Calculated properties

Calculations on Fe2TlSe3 [Cmcm, No. 63] (in the unit cell of Fe2TlS3) with PBEsol yield a density of electronic states g(E) within roughly 0.4 eV on either side of the Fermi level of 0.721 states/eV per atom.
With r2SCAN+rVV10, we obtain for SrLaAg2Si2 [Pmma, No. 51] a density of electronic states g(E) within roughly 0.4 eV on either side of the Fermi level of 0.476 states/eV per atom.
Calculations on MoSeTe [Pm, No. 6] with rev-vdW-DF2 yield a density of electronic states g(E) within roughly 0.4 eV on either side of the Fermi level of 0.337 states/eV per atom.
With r2SCAN, we obtain for Nb2MnCu9 [P4/mmm] (on the lattice of Nb2MnPt9) a density of electronic states g(E) within roughly 0.4 eV on either side of the Fermi level of 0.805 states/eV per atom, a near-E_F spin polarization of -12.09 % and a largest on-site spin moment of 4.264 μB.
Calculations on TiNi4Zn2Ge [P4/mmm, No. 123] (ordered, space group P4/mmm, 33% unlike pairs) with r2SCAN+rVV10 yield a density of electronic states g(E) within roughly 0.4 eV on either side of the Fermi level of 0.631 states/eV per atom and a ΔE relative to the P4/mmm ordered structure (100% unlike pairs) of -47.47 meV atom⁻¹.
Calculations on IrPtRh4Ni2Al8 [Imm2] with r2SCAN yield a density of electronic states g(E) within roughly 0.4 eV on either side of the Fermi level of 0.437 states/eV per atom.
With WC, we obtain for Pd5In2 [Cccm] a density of electronic states g(E) within roughly 0.4 eV on either side of the Fermi level of 0.374 states/eV per atom.
With MS-PBEl, we obtain for Y5O7 [C2/m, No. 12] a density of electronic states g(E) within roughly 0.4 eV on either side of the Fermi level of 0.120 states/eV per atom.
With MS1, we obtain for Ca2CrO4 [I4/mmm, No. 139] (spin polarisation off) a density of electronic states g(E) within roughly 0.4 eV on either side of the Fermi level of 0.460 states/eV per atom and an energy referenced to the state obtained from a ferromagnetic (FM) initial guess of 927.4 meV per Cr atom.
With LDA, we obtain for Si2CGe [Cm, No. 8] (+0.75% biaxial strain parallel to (001)) a density of electronic states g(E) within roughly 0.4 eV on either side of the Fermi level of 0.102 states/eV per atom.
Calculations on Zr6B3N2 [C2/m, No. 12] with BEEF-vdW yield a density of electronic states g(E) within roughly 0.4 eV on either side of the Fermi level of 0.443 states/eV per atom.
With PBEsol+SOC, we obtain for UGa [Cmmm, No. 65] (Cmmm starting structure) a density of electronic states g(E) within roughly 0.4 eV on either side of the Fermi level of 2.011 states/eV per atom and a maximum absolute local orbital moment of 0.420 μB.